Calculated properties

transition-state theory on RPBE//r²SCAN+rVV10 predicts that the reaction Si3H8(g) + H* → SiH3* + Si2H6(g) (exchange with a surface group; the molecule's Si atom gives one of its own H atoms to the leaving group, and takes the surface's) at a surface Si atom on H-covered Si(110) (1.25 nm² cell) (remark: not checked against measurements) has a log10 of the number of barrier crossings per second per free site from the gas at 1 Torr, 400 °C of -13.6, a log10 of the number of barrier crossings per second per free site from the gas at 1 Torr, 600 °C of -10.2, a log10 of the number of barrier crossings per second per free site from the gas at 1 Torr, 800 °C of -8.0 and a log10 of the number of barrier crossings per second per free site from the gas at 1 Torr, 1000 °C of -6.4.
transition-state theory on rev-vdW-DF2//r²SCAN+rVV10 predicts that the reaction O-SiHMe2* + H2O → O-SiMe2(OH)* + H2 (co-reactant's ligand exchange; following O-H* + SiH2Me2 → O-SiHMe2* + H2; the grafted Si is bonded to one O of the surface) on amorphous SiO2 with an areal OH density of 4.1 groups/nm² (1.45 nm² surface cell) (remark: r2SCAN+rVV10 missed its lab check on barriers; one patch of a glass that a learned potential made) has a log10 of the number of barrier crossings per second per free site from the gas at 1 Torr, 100 °C of -9.4, a log10 of the number of barrier crossings per second per free site from the gas at 1 Torr, 200 °C of -7.4, a log10 of the number of barrier crossings per second per free site from the gas at 1 Torr, 300 °C of -6.0, a log10 of the number of barrier crossings per second per free site from the gas at 1 Torr, 400 °C of -5.0, a log k (base 10, s⁻¹) referenced to the adsorbed state, T = 100 °C of -4.9 and a log k (base 10, s⁻¹) referenced to the adsorbed state, T = 200 °C of -1.7.